formula & case & method & result \\
\hline
isolated system of one neutral niobium atom and one neutral rhodium atom & lowest-lying state found, taken as positive with the positive pole at Rh & scalar-relativistic r²SCAN & dipole moment at a separation of 1.3 Å -1.37 D; dipole moment at a separation of 1.4 Å -1.66 D; dipole moment at a separation of 1.5 Å -1.77 D; dipole moment at a separation of 1.6 Å -1.32 D; dipole moment at a separation of 1.8 Å -1.42 D; dipole moment at a separation of 2 Å -1.46 D \\
clean NiAl(110) & O atom (bonded to C, and to 2 Al of the surface) of intact adsorbed HCHO, 1.08 nm⁻² coverage & r²SCAN+rVV10 & d_O-C 1.46 Å; length of the O-Al bond to the substrate 1.91 Å; z − z(top heavy atom of the adsorbate-free surface) 1.3 Å \\